First-principles data

- BaSrTi2O6 [Imm2, No. 44]: mBJ (remark: doubtful) harmonic mean of the directional hole effective masses 1.372 m₀
- Mo4SSe7 [Cm, No. 8], under 2 GPa pressure: GFN1-xTB (tight binding) harmonic mean of the directional hole effective masses 1.084 m₀
- Pb4SSeTe2 [Pmm2, No. 25], (001) in-plane biaxial strain of +0.8%: r2SCAN meta-GGA harmonic mean of the directional hole effective masses 0.136 m₀
- La2SO6 [C2/c, No. 15], (010) in-plane biaxial strain of -0.8%: DFT (PBE) (remark: doubtful) harmonic mean of the directional hole effective masses 3.158 m₀
- Ge4S2SeTe [Cm, No. 8]: DFT (PBE) (remark: doubtful: the gap is so narrow that the bands may be inverted) harmonic mean of the directional hole effective masses 0.409 m₀
- YAl3O6 [R3, No. 146]: SCAN (remark: doubtful) harmonic mean of the directional hole effective masses 1.097 m₀
- orthorhombic NbPO5 [Pnma, No. 62], -1% uniaxial strain parallel to [100]: DFT (PBEsol) (remark: doubtful) harmonic mean of the directional hole effective masses 1.898 m₀
- Na2KS3 [Amm2, No. 38]: vdW-DF-cx harmonic mean of the directional hole effective masses 1.438 m₀
- GaVC2 [P3m1, No. 156], uniaxial ε_[0001] = -2.25%, ε_⊥ = 0: DFT (PBE) harmonic mean of the directional hole effective masses 0.723 m₀, stress along the uniaxial loading direction (positive for tension) -5.939 GPa
- TiSiO4 [Pmn21, No. 31]: DFT (PBE) harmonic mean of the directional hole effective masses 1.734 m₀
- LiCuO [Cmme]: DFT (PBEsol) harmonic mean of the directional hole effective masses 0.755 m₀
- La2YLuO6 [Pm, No. 6], -3% uniaxial strain parallel to [100]: DFT (PBE) (remark: doubtful) harmonic mean of the directional hole effective masses 5.896 m₀
- Ba2ScNbO6 [P4/mmm]: DFT (PBEsol) (remark: doubtful) harmonic mean of the directional hole effective masses 1.652 m₀
- InGaTe2, 2D sheet: WC (remark: doubtful) harmonic mean of the directional hole effective masses 0.236 m₀
- Zn2SnGeO6 [C2/m, No. 12], uniaxial ε_[001] = +2%, ε_⊥ = 0: r2SCAN meta-GGA (remark: doubtful) harmonic mean of the directional hole effective masses 1.422 m₀
- KF [Fm-3m, No. 225], uniaxial ε_[001] = +2%, ε_⊥ = 0: revPBE+D3(BJ) (remark: doubtful) harmonic mean of the directional hole effective masses 2.946 m₀